Relaxed structures from a DFT study of Ag on Si's site in SiGe (F-43m); an ordered alloy

They can include metastable forms, forms that only their symmetry keeps from distorting, and reference structures, such as a clean host or a free molecule. Many lattices were held, and may come from another functional. Learned potentials proposed many of the starting structures, and made any amorphous part.

A supercell with the defect (1 Ag, 108 Ge and 107 Si atoms, net moment 1 μB), relaxed in HSE06:
216
Lattice="-0.0001 0 -16.6403 16.6402 0 0.0001 0 -16.6402 0" pbc="T T T"
Ge 16.528 -16.616 -16.602
Ge 11.092 -11.084 -16.637
Ge 2.775 -8.312 -16.638
Ge 8.328 -8.339 -16.634
Ge 5.575 -5.567 -16.63
Ge 11.09 -5.552 -16.638
Ge 0.026 -5.512 -16.638
Ge 2.863 -2.785 -16.552
Ge 8.321 -2.778 -16.635
Ge 13.847 -2.769 -16.634
Ge 5.543 -0.024 -16.628
Si 1.384 -15.295 -15.273
Si 6.931 -15.259 -15.257
Si 12.476 -15.254 -15.254
Si 4.151 -12.498 -15.262
Si 9.706 -12.478 -15.255
Si 15.257 -12.489 -15.261
Si 1.388 -9.705 -15.257
Si 6.93 -9.717 -15.253
Si 12.491 -9.703 -15.257
Si 9.711 -6.945 -15.251
Si 15.269 -6.912 -15.262
Si 9.705 -1.388 -15.252
Si 4.167 -6.935 -15.247
Si 1.433 -4.161 -15.233
Si 6.947 -4.17 -15.24
Si 12.472 -4.166 -15.25
Si 4.223 -1.424 -15.192
Si 15.223 -1.401 -15.221
Ge 0.001 -13.887 -13.878
Ge 5.543 -13.874 -13.87
Ge 11.091 -13.864 -13.868
Ge 2.773 -11.102 -13.876
Ge 8.319 -11.096 -13.865
Ge 13.873 -11.095 -13.872
Ge 0.006 -8.31 -13.873
Ge 5.548 -8.329 -13.865
Ge 11.102 -8.325 -13.866
Ge 8.333 -5.561 -13.86
Ge 13.873 -5.544 -13.868
Ge 0.018 -2.782 -13.869
Ge 11.089 -2.776 -13.864
Ge 2.785 -0.025 -13.873
Ge 8.319 -0.002 -13.865
Ge 13.842 -16.637 -13.843
Ge 2.783 -5.566 -13.839
Ge 5.6 -2.787 -13.814
Si 4.156 -15.259 -12.484
Si 9.705 -15.252 -12.483
Si 15.253 -15.256 -12.48
Si 1.387 -12.487 -12.489
Si 6.931 -12.484 -12.482
Si 12.482 -12.478 -12.485
Si 4.16 -9.717 -12.483
Si 9.708 -9.708 -12.48
Si 15.257 -9.702 -12.49
Si 1.393 -6.95 -12.464
Si 6.935 -6.94 -12.479
Si 12.485 -6.934 -12.481
Si 4.173 -4.17 -12.466
Si 9.711 -4.167 -12.475
Si 15.26 -4.16 -12.482
Si 1.39 -1.39 -12.478
Si 12.465 -1.393 -12.466
Si 6.965 -1.389 -12.449
Ge 11.083 -16.636 -11.09
Ge 2.775 -13.868 -11.096
Ge 8.318 -13.867 -11.095
Ge 13.867 -13.86 -11.098
Ge 0 -11.091 -11.106
Ge 5.548 -11.096 -11.094
Ge 11.095 -11.093 -11.094
Ge 2.779 -8.339 -11.085
Ge 8.322 -8.322 -11.092
Ge 13.87 -8.321 -11.095
Ge 0.003 -5.551 -11.093
Ge 5.554 -5.561 -11.08
Ge 11.1 -5.55 -11.092
Ge 2.778 -2.778 -11.093
Ge 8.339 -2.783 -11.074
Ge 13.869 -2.776 -11.095
Ge 0.002 -0.002 -11.095
Ge 5.548 -0.002 -11.095
Si 1.386 -15.25 -9.71
Si 6.93 -15.252 -9.709
Si 12.476 -15.247 -9.716
Si 4.159 -12.478 -9.707
Si 9.705 -12.48 -9.708
Si 15.251 -12.469 -9.716
Si 1.385 -9.709 -9.705
Si 6.933 -9.708 -9.705
Si 12.481 -9.705 -9.708
Si 4.162 -6.945 -9.702
Si 9.708 -6.933 -9.705
Si 15.255 -6.935 -9.706
Si 1.388 -4.162 -9.708
Si 6.938 -4.166 -9.702
Si 12.483 -4.161 -9.706
Si 4.162 -1.388 -9.708
Si 9.709 -1.386 -9.705
Si 15.252 -1.385 -9.71
Ge 2.773 -16.638 -8.327
Ge 8.323 -16.636 -8.331
Ge 13.858 -16.634 -8.337
Ge 5.545 -13.864 -8.322
Ge 11.092 -13.864 -8.322
Ge 16.637 -13.853 -8.336
Ge 2.776 -11.084 -8.321
Ge 8.319 -11.093 -8.319
Ge 13.867 -11.086 -8.32
Ge 0.001 -8.317 -8.315
Ge 5.548 -8.325 -8.312
Ge 11.095 -8.318 -8.319
Ge 2.775 -5.55 -8.323
Ge 8.321 -5.55 -8.313
Ge 13.869 -5.549 -8.321
Ge 0 -2.773 -8.327
Ge 5.548 -2.776 -8.323
Ge 11.081 -2.778 -8.333
Si 15.244 -15.239 -6.955
Si 12.452 -1.375 -6.961
Si 4.159 -15.254 -6.937
Si 9.697 -15.247 -6.938
Si 1.379 -12.465 -6.948
Si 6.928 -12.478 -6.932
Si 12.478 -12.475 -6.936
Si 4.156 -9.702 -6.923
Si 9.706 -9.705 -6.933
Si 15.254 -9.702 -6.93
Si 1.388 -6.925 -6.926
Si 6.932 -6.934 -6.928
Si 12.482 -6.931 -6.931
Si 4.163 -4.165 -6.939
Si 9.707 -4.161 -6.931
Si 15.253 -4.154 -6.935
Si 1.385 -1.383 -6.944
Si 6.947 -1.392 -6.949
Ge 5.571 -16.637 -5.57
Ge 11.077 -16.634 -5.556
Ge 16.628 -16.628 -5.578
Ge 13.863 -13.862 -5.551
Ge 2.771 -13.849 -5.572
Ge 2.779 -2.767 -5.565
Ge 13.82 -2.773 -5.592
Ge 8.316 -13.86 -5.547
Ge -0.001 -11.09 -5.545
Ge 5.542 -11.095 -5.541
Ge 11.094 -11.086 -5.547
Ge 2.774 -8.307 -5.532
Ge 8.317 -8.322 -5.544
Ge 13.872 -8.307 -5.541
Ge 0.004 -5.525 -5.537
Ge 5.545 -5.544 -5.54
Ge 11.092 -5.549 -5.544
Ge 8.319 -2.775 -5.544
Si 6.935 -15.256 -4.16
Si 1.375 -15.242 -4.192
Si 12.457 -15.238 -4.17
Si 4.154 -12.489 -4.156
Si 9.697 -12.468 -4.163
Si 15.253 -12.481 -4.161
Si 1.386 -9.704 -4.157
Si 6.923 -9.701 -4.156
Si 12.484 -9.702 -4.16
Si 9.707 -6.935 -4.158
Si 15.261 -6.918 -4.151
Si 6.932 -4.16 -4.153
Si 12.478 -4.155 -4.16
Si 4.194 -1.4 -4.189
Si 9.703 -1.385 -4.161
Si 15.178 -1.352 -4.234
Si 4.151 -6.912 -4.144
Si 1.39 -4.12 -4.143
Ge 2.817 -16.612 -2.884
Ge 16.522 -2.737 -2.885
Ge 13.834 -16.627 -2.786
Ge 5.537 -13.886 -2.771
Ge 11.077 -13.853 -2.776
Ge 16.637 -13.872 -2.776
Ge 2.771 -11.095 -2.772
Ge 8.308 -11.09 -2.774
Ge 13.869 -11.09 -2.774
Ge 0.007 -8.311 -2.767
Ge 5.54 -8.31 -2.767
Ge 11.097 -8.318 -2.773
Ge 8.32 -5.552 -2.77
Ge 13.874 -5.528 -2.768
Ge 5.546 -2.782 -2.754
Ge 11.086 -2.773 -2.773
Ge 8.32 -0.002 -2.771
Ge 2.776 -5.512 -2.746
Si 4.145 -15.292 -1.389
Si 9.703 -15.25 -1.387
Si 15.22 -15.241 -1.399
Si 1.384 -12.487 -1.389
Si 6.926 -12.486 -1.386
Si 12.466 -12.465 -1.394
Si 4.157 -9.705 -1.385
Si 9.709 -9.709 -1.388
Si 15.257 -9.704 -1.387
Si 6.95 -6.95 -1.381
Si 1.391 -6.919 -1.382
Si 12.485 -6.927 -1.384
Si 9.705 -4.163 -1.385
Si 15.266 -4.123 -1.382
Ag 1.409 -1.431 -1.377
Si 6.936 -1.39 -1.383
Si 12.469 -1.383 -1.388
Si 4.183 -4.162 -1.341
Ge 11.086 -16.638 0.001
Ge 2.761 -13.893 -0.012
Ge 8.317 -13.867 0.002
Ge 13.841 -13.848 -0.002
Ge 0.002 -11.095 -0.002
Ge 5.537 -11.102 0
Ge 13.882 -8.307 0.001

A supercell with the defect (1 Ag, 108 Ge and 107 Si atoms, net moment 3 μB), relaxed in HSE06:
216
Lattice="-0.0001 0 -16.6403 16.6402 0 0.0001 0 -16.6402 0" pbc="T T T"
Ge 16.573 -16.573 -16.569
Ge 13.849 -13.849 -16.638
Ge 11.088 -11.088 -16.637
Ge 8.324 -8.324 -16.637
Ge 2.843 -2.843 -16.57
Si 6.934 -15.254 -15.254
Si 12.479 -15.253 -15.253
Si 4.16 -12.48 -15.254
Si 9.707 -12.479 -15.252
Si 15.253 -12.479 -15.253
Si 1.387 -9.707 -15.252
Si 6.934 -9.706 -15.252
Si 12.479 -9.707 -15.252
Si 4.159 -6.933 -15.254
Si 9.706 -6.934 -15.252
Si 15.254 -6.934 -15.254
Si 6.933 -4.16 -15.254
Si 12.48 -4.16 -15.254
Si 9.707 -1.387 -15.253
Si 1.385 -15.236 -15.236
Si 1.386 -4.175 -15.238
Si 4.176 -1.387 -15.238
Si 15.236 -1.385 -15.236
Ge 5.545 -13.868 -13.868
Ge 11.092 -13.865 -13.865
Ge 2.775 -11.092 -13.865
Ge 8.319 -11.093 -13.865
Ge 13.865 -11.092 -13.865
Ge -0.001 -8.322 -13.865
Ge 5.547 -8.319 -13.866
Ge 11.093 -8.319 -13.866
Ge 2.774 -5.563 -13.85
Ge 8.319 -5.547 -13.866
Ge 13.869 -5.545 -13.868
Ge 0 -2.771 -13.866
Ge 5.563 -2.774 -13.85
Ge 11.092 -2.775 -13.866
Ge 2.771 -0.001 -13.866
Ge 8.322 0.001 -13.865
Ge 13.848 -16.636 -13.847
Ge 16.636 -13.848 -13.847
Si 4.16 -15.254 -12.479
Si 9.707 -15.252 -12.479
Si 15.253 -15.254 -12.477
Si 1.39 -12.468 -12.468
Si 6.933 -12.48 -12.481
Si 12.48 -12.481 -12.479
Si 4.161 -9.706 -12.48
Si 9.707 -9.707 -12.48
Si 15.252 -9.707 -12.479
Si 1.383 -6.944 -12.469
Si 6.933 -6.933 -12.481
Si 12.48 -6.933 -12.481
Si 4.159 -4.159 -12.48
Si 9.706 -4.161 -12.48
Si 15.254 -4.16 -12.479
Si 1.386 -1.387 -12.478
Si 6.944 -1.384 -12.469
Si 12.468 -1.39 -12.468
Ge 11.088 -16.637 -11.087
Ge 2.775 -13.866 -11.092
Ge 8.32 -13.865 -11.094
Ge 13.865 -13.866 -11.091
Ge 5.548 -11.093 -11.094
Ge 11.093 -11.093 -11.092
Ge 16.637 -11.088 -11.087
Ge 2.776 -8.324 -11.09
Ge 8.32 -8.32 -11.093
Ge 13.865 -8.32 -11.094
Ge -0.001 -5.549 -11.092
Ge 5.547 -5.547 -11.094
Ge 11.093 -5.548 -11.095
Ge 2.773 -2.774 -11.091
Ge 8.324 -2.776 -11.09
Ge 13.865 -2.775 -11.092
Ge 0 0 -11.091
Ge 5.548 0.001 -11.092
Si 1.387 -15.253 -9.706
Si 6.934 -15.252 -9.707
Si 12.48 -15.253 -9.705
Si 4.161 -12.479 -9.707
Si 9.707 -12.48 -9.706
Si 15.253 -12.481 -9.705
Si 1.387 -9.706 -9.707
Si 6.934 -9.707 -9.707
Si 12.481 -9.707 -9.706
Si 4.161 -6.934 -9.708
Si 9.707 -6.933 -9.707
Si 15.252 -6.935 -9.707
Si 1.386 -4.161 -9.707
Si 6.933 -4.161 -9.708
Si 12.479 -4.161 -9.707
Si 4.161 -1.387 -9.707
Si 9.706 -1.387 -9.707
Si 15.253 -1.387 -9.706
Ge 8.326 -16.637 -8.325
Ge 0 -13.867 -8.319
Ge 5.548 -13.865 -8.321
Ge 11.095 -13.866 -8.318
Ge 2.776 -11.088 -8.325
Ge 8.321 -11.093 -8.32
Ge 13.866 -11.095 -8.318
Ge 5.547 -8.319 -8.32
Ge 11.093 -8.321 -8.32
Ge 16.636 -8.327 -8.325
Ge 2.775 -5.548 -8.322
Ge 8.319 -5.548 -8.321
Ge 13.865 -5.549 -8.322
Ge 0 -2.774 -8.321
Ge 5.548 -2.775 -8.322
Ge 11.088 -2.777 -8.326
Ge 2.774 0 -8.321
Ge 13.867 0 -8.319
Si 4.161 -15.253 -6.934
Si 9.708 -15.253 -6.933
Si 15.255 -15.256 -6.931
Si 1.384 -12.469 -6.945
Si 6.934 -12.48 -6.933
Si 12.481 -12.482 -6.932
Si 4.161 -9.707 -6.934
Si 9.707 -9.707 -6.933
Si 15.253 -9.708 -6.933
Si 1.389 -6.946 -6.946
Si 6.933 -6.933 -6.933
Si 12.48 -6.934 -6.933
Si 4.159 -4.16 -6.933
Si 9.707 -4.161 -6.934
Si 15.253 -4.161 -6.935
Si 1.387 -1.387 -6.935
Si 6.946 -1.39 -6.946
Si 12.468 -1.385 -6.945
Ge 5.566 -16.637 -5.565
Ge 2.776 -13.849 -5.564
Ge 16.636 -5.567 -5.565
Ge 13.849 -2.776 -5.564
Ge 8.322 -13.866 -5.548
Ge 13.868 -13.869 -5.545
Ge 0 -11.094 -5.546
Ge 5.549 -11.092 -5.549
Ge 11.095 -11.095 -5.548
Ge 2.775 -8.322 -5.548
Ge 8.319 -8.319 -5.549
Ge 13.865 -8.322 -5.548
Ge 5.545 -5.545 -5.545
Ge 11.092 -5.549 -5.548
Ge 2.772 -2.772 -5.547
Ge 8.322 -2.775 -5.548
Ge 0.003 -0.003 -5.544
Ge 11.094 0 -5.546
Si 6.936 -15.253 -4.16
Si 12.483 -15.255 -4.158
Si 1.391 -15.239 -4.174
Si 4.161 -12.479 -4.161
Si 9.708 -12.48 -4.161
Si 15.255 -12.483 -4.158
Si 1.387 -9.708 -4.161
Si 6.934 -9.707 -4.161
Si 12.48 -9.709 -4.161
Si 4.16 -6.934 -4.16
Si 9.707 -6.934 -4.161
Si 15.253 -6.936 -4.16
Si 1.384 -4.178 -4.178
Si 6.934 -4.16 -4.16
Si 12.479 -4.161 -4.161
Si 4.177 -1.385 -4.177
Si 9.708 -1.387 -4.161
Si 15.239 -1.391 -4.174
Ge 2.846 -16.572 -2.841
Ge 0.003 -13.87 -2.77
Ge 11.094 -13.867 -2.774
Ge 5.566 -13.848 -2.778
Ge 2.775 -11.093 -2.773
Ge 8.327 -11.088 -2.777
Ge 13.867 -11.094 -2.774
Ge 0 -8.322 -2.773
Ge 5.548 -8.322 -2.774
Ge 11.088 -8.327 -2.777
Ge 13.848 -5.566 -2.777
Ge 2.771 -5.548 -2.773
Ge 8.322 -5.549 -2.774
Ge 5.548 -2.771 -2.773
Ge 11.093 -2.774 -2.773
Ge 16.572 -2.846 -2.842
Ge 8.322 0 -2.773
Ge 13.87 -0.003 -2.77
Si 9.708 -15.253 -1.386
Si 4.178 -15.236 -1.388
Si 15.239 -15.239 -1.382
Si 1.387 -12.479 -1.387
Si 6.946 -12.468 -1.384
Si 12.469 -12.469 -1.389
Si 4.161 -9.707 -1.386
Si 9.706 -9.706 -1.386
Si 15.253 -9.708 -1.386
Si 1.387 -6.936 -1.387
Si 6.944 -6.944 -1.39
Si 12.468 -6.946 -1.384
Si 4.175 -4.175 -1.387
Si 9.707 -4.161 -1.386
Si 15.236 -4.178 -1.389
Ag 1.393 -1.393 -1.392
Si 6.935 -1.387 -1.387
Si 12.479 -1.387 -1.386
Ge 2.772 -13.866 -0.002
Ge 8.322 -13.865 0.001
Ge 0 -11.093 0.001
Ge 5.548 -11.092 0.002
Ge 2.774 -8.322 0.001
Ge 13.866 -8.322 0.001
Ge 5.563 -5.563 0
Ge 0.001 -5.548 -0.002
Ge 11.092 -5.548 0.002
Ge 8.322 -2.774 0
Ge 13.867 -2.772 -0.002
Ge 5.548 -0.001 -0.002
Ge 11.093 0 0.001
